DFT results

Formula	Symmetry	Case	Method	Remark	Result
reaction dmbd* → CH3C(CH)C(CH2)CH3* + H* on Ru(0001)	-	dmbd: 2,3-dimethylbutadiene	harmonic transition-state theory on r2SCAN+rVV10//rev-vdW-DF2	the same calculation in rev-vdW-DF2 missed its lab check on barriers	log10 of the forward rate constant in s⁻¹ (200 °C) 11.8; log10 of the forward rate constant in s⁻¹ (300 °C) 12.1; log10 of the forward rate constant in s⁻¹ (400 °C) 12.3; log10 of the backward rate constant in s⁻¹ (300 °C, per site at unit coverages) 7.0; log10 of the reaction probability per collision from the gas (300 °C) 0.0
gas-phase dissociative electron attachment e⁻ + SnH3(NHtBu) → SnH2(NHtBu) + H⁻	-	-	r2SCAN-D4//ωB97X-D3(BJ)	not checked against measurements	thermochemical threshold energy at 0 K 2.19 eV
Al2O3 (10-10)	R-3c	prototype: corundum, slab: 12.4 Å, surface cell: 1×1 (atoms relaxed), layer spacing at cut: 1.15 Å, termination: O (both faces), atom: O, depth below top atom: 0.02 Å	DFT-r2SCAN	may depend on the slab's thickness	outward displacement from the bulk site 0.13 Å; lateral displacement from the bulk site 0.24 Å; Bader charge -1.62 e; shortest O-Al distance 1.693 Å
NH3/Cu2O(111) adsorption system with a bare substrate	-	molecular adsorption, coverage 0.81 nm⁻²	r2SCAN+rVV10	-	shortest bond from adsorbate N to surface Cu 1.91 Å; largest change in N-H bond length on adsorption 0.006 Å
a-In–Ga–Zn–O with cation ratio In:Ga:Zn = 2:1:2	-	O atom (bonded to 2 In and 1 Zn; 3.95 Å from the defect) at interstitial H (charge +1; as a hydroxyl; nearest metals In at 2.5 Å, In at 2.7 Å, In at 2.8 Å, Zn at 2.8 Å and In at 2.9 Å)	DFT-r2SCAN	such values missed their lab check; a learned potential made the glass; includes a lasting rearrangement of the glass; the sign means little, as η is near 1	quadrupole coupling C_Q of ¹⁷O -5.64 MHz; field-gradient asymmetry η 0.90
2×1-reconstructed (100) face of silicon with one hydrogen atom chemisorbed on every dimer atom	-	band of the antisymmetric C-H stretch of CH3 bonded to Al (4 modes per cell) at the reacting site after the step Si-H* + AlMe3 → Si-AlMe2* + CH4, 1.2 nm² supercell	DFT-PBEsol	not checked against measurements; the product may have lower forms; rough, from few k-points	infrared intensity (per cell, summed over both in-plane directions) 22 km/mol
helium–tellurium neutral-atom pair in isolation	-	lowest state identified, spin-unrestricted SCF	scalar-relativistic r2SCAN	-	net number of unpaired spins (0.35 Å apart) 0.00; net number of unpaired spins (0.4 Å apart) 0.00; net number of unpaired spins (0.45 Å apart) 0.00; net number of unpaired spins (0.5 Å apart) 0.00; net number of unpaired spins (0.6 Å apart) 0.00; net number of unpaired spins (0.7 Å apart) 0.00
the Ni adatom on Al/Ni-terminated D513 Ni2Al3(11-20)	-	ideal cut	DFT-r2SCAN	not checked against measurements; uses lower magnetic states in which it wasn't relaxed; this ideal face wouldn't be stable in equilibrium	effective formation energy (against the bulk, stoichiometric crystal at 300 °C) 0.30 eV
OSG network (SiCOH) of composition Si32C16O48H32 whose bridging units are 25% CH2	-	reaction Si-O + HBr → Si-Br + H-O of one molecule with one Si-O bond, attack at the Si of one SiO4 unit, 1.62 Å bond taken as typical, leaving O shared by 2 Si with a bridging angle of 144°	rev-vdW-DF2 on r2SCAN+rVV10 geometries	the same calculation in r2SCAN+rVV10 missed its lab check on reaction energies; the glass is a bond-switching model; the attacked bond doesn't fully break	reaction energy (from the free gas and the empty glass, negative if favourable) 0.86 eV
vacant O site near the boundary between non-crystalline HfO2 and non-crystalline Al2O3	-	at a depth of 0.5 Å in amorphous HfO2 from interface 2, with 1 Al and 3 Hf nearest neighbors	DFT-HSE06	one site in one model; a metastable level; this method missed its lab check; includes rebonding	vertical level above valence band of amorphous HfO2 (charge -1 to 0) 3.27 eV; relaxation energy after the vertical transition (charge -1 to 0) 1.55 eV; mass-weighted displacement ΔQ between the charge states (0/-1) 10.4 amu^½ Å
a free-standing (100) film of 8 cation layers cut from anatase (I41/amd) TiO2	-	2×1 cell, with 7 H2O taken up on each face per 72 Å² cell	r2SCAN+rVV10	this method missed its lab check	surface energy (mean of both faces, relative to the crystal and free H2O at 0 K) -0.56 J/m²; energy change from the bare film (per H2O taken up, negative if favorable) -0.978 eV
AlN, layered hexagonal, buckling suppressed by constraint, Lu dopant on 8.33% of cation sites	-	on a wurtzite-phase (0001) template at 0% epitaxial strain, single quasirandom Al44Lu4N48 supercell	r2SCAN+rVV10	-	volume per cation site 19.31 Å³; c/a ratio 1.418; mean in-plane stress (positive if tensile) -31.8 GPa
a-In–Ga–Zn–O with cation ratio In:Ga:Zn = 1:1:2	-	In atom (bonded to 5 O; 3.95 Å from the defect) at interstitial H (charge -1; as H on metal; nearest metals Zn at 1.7 Å, Zn at 1.7 Å, Zn at 2.7 Å, In at 2.9 Å and Zn at 3.0 Å)	DFT-r2SCAN	not checked against measurements; a learned potential made the glass; usually not the lowest form at this charge; without the cell's charged background, about 0.2 eV higher per unit of positive charge; with the core hole its sign may differ	initial-state In 1s binding-energy shift (relative to its element's mean in the defect-free film) 0.55 eV; initial-state In 1s binding-energy shift (relative to the same atom without the defect) 0.06 eV
CuAu-I ordered InGaAs2	P-4m2	substitutional tungsten impurity at the gallium site, ordered alloy, ground-state structure in each charge state	DD-r2SCAN	not checked against measurements	relaxation volume (charge +1, Fermi level at the valence band top) 4.9 Å³; relaxation volume (charge +1, Fermi level at the conduction band bottom) 20.8 Å³; slope of the formation energy with tensile biaxial strain in the (001) plane (charge +1, Fermi level at the valence band top) -61 meV/%; slope of the formation energy with tensile strain under uniaxial stress along [100] of the tetragonal cell (charge +1, Fermi level at the valence band top) -30 meV/%
Al6Re	Cmcm	anti-site disordering, long-range order parameter S = 0.75, with 1 fully ordered and 0 fully disordered	DFT-PBEsol	the perfect host distorts too	density 5.12 g/cm³; volume change from the perfect crystal with as many sites (uncertain by 0.5 points or more) 0.5 %
[WO(O2)2(OH)(H2O)]⁻ dissolved in water	-	distorted pentagonal bipyramidal, singlet, ligand bound by 4 O; ligand, in any protonation state: peroxide	B3LYP-D4/C-PCM with no outer waters	-	shortest bond length from W to the ligand's O 1.963 Å; longest bond length from W to the ligand's O 1.976 Å; bond length from W to oxo 1.723 Å; bond length from W to hydroxide 1.965 Å; bond length from W to water 2.478 Å